DFT results

compound & case & theory & remark & result \\
\hline
gaseous Co(CO)3 & name: tricarbonylcobalt & B2GP-PLYP-D3(BJ)//ωB97X-D3(BJ) & spin-contaminated & vertical IP 7.62 eV \\
F/β-Mo$_{2}$N(001) (single adatom, clean surface) & - & r2SCAN+rVV10 & this method missed its lab check on barriers; the slab's magnetism may be an artefact & E$_{d}$ (hopping, easiest direction) 0.361 eV \\